Compound  Space group  System  experiment  Method  Remark  Result
Mn6Zr2B  Fm-3m  -  -  PBEsol  -  cell volume per atom 12.8 Å3/atom
KBrF6 (potassium hexafluorobromate)  R-3m  -  -  PET-MAD-S 1.6 (machine-learned potential)  -  cell volume per atom 14.9 Å3/atom
Ga2TeS  P4/mmm  at 4 GPa  -  r2SCAN  -  cell volume per atom 20.6 Å3/atom
NiPdCo2Pt4  Amm2  -  -  EAM (force field)  without LO-TO splitting  highest optical phonon frequency at Γ 235 cm-1
AlCoRuTa  Pmmm  -  -  LDA  doubtful: the run may have ended in a false, metastable or unconverged electronic or spin state  magnetization M 0.03 μB/atom
GaRu2Mn  R-3m  -1.5% biaxial strain in the (10-10) plane  -  r2SCAN  -  theoretical energy band gap 0.00 eV
Rb2O8IBr  I-4m2  -  -  r2SCAN  -  cell volume per atom 19.1 Å3/atom
tetragonal Nb5Ge3  -  at 5 GPa  Nb5Ge3 (I4/mcm) at ambient pressure: band gap = 0 eV (a metal, no gap)  PBEsol  -  theoretical energy band gap 0.00 eV
Ge5S2Se2Te  C2/m  -  -  PBEsol  -  ΔHf -0.19 eV/atom
C5H11NO2  P21/c  at 6 GPa  -  r2SCAN+D3(BJ)  -  largest N–ligand distance in the first coordination shell 1.017 Å; volume strain εV -21.06 %
Nb3Ta5  P4/mmm  +0.75% biaxial strain in the (001) plane  -  SOGGA  -  average DOS within approximately ±0.2 eV of the Fermi level 1.426 states/eV per atom; average in-plane normal stress (+ tensile, − compressive) 2.155 GPa
Sn4Pd8CaSr  I422  -  -  N12-SX  -  average DOS within approximately ±0.4 eV of the Fermi level 0.316 states/eV per atom
KLi3S2  R-3m  -  -  PBEsol  -  theoretical energy band gap 3.40 eV
NiCrW  Imma  -  -  r2SCAN  -  cell volume per atom 12.4 Å3/atom
RuTlRb2F6  Fm-3m  -  -  r2SCAN  -  ΔHf -2.35 eV/atom
GaMn3Hf2  R-3m  at 5 GPa  -  r2SCAN  -  lattice parameter a 4.837 Å; c 12.38 Å; ρ 11.75 g/cm³; avg. NN distance rNN 2.568 Å
NiCo5MoTa  P4/mmm  -  -  LDA  doubtful  ΔHf -0.23 eV/atom
ZnAg2Br2I2  P1  -  -  GFN1-xTB (tight binding)  -  cell volume per atom 33.8 Å3/atom
Ga3CoSc3Ge2  P-62m  -0.75% uniaxial strain along [1-100]  -  r2SCAN  -  lattice parameter a 6.595 Å; c 3.945 Å; ρ 6.098 g/cm³; avg. NN distance rNN 2.566 Å; d_min(Sc–first shell) 2.630 Å; largest Sc–ligand distance in the first coordination shell 3.147 Å
MoVP2  P6_3/mmc  -  -  PBEsol  -  softest optical mode frequency at q = 0 (negative if unstable) 136.9 cm-1
FeHf2Ga2  P4/mbm  -  -  rSCAN  doubtful: it includes the strain energy of another functional's geometry  ΔHf -0.41 eV/atom
Ag2LiSbCl6  R3  -  -  SCAN  -  theoretical Eg^dir 3.308 eV
K4WO5  I4  +2% biaxial strain in the (110) plane, other dimensions held  -  HSE06  -  electron effective mass 0.69 m_e
MnFe2  C2/m  -  -  PBEsol  -  theoretical energy band gap 0.00 eV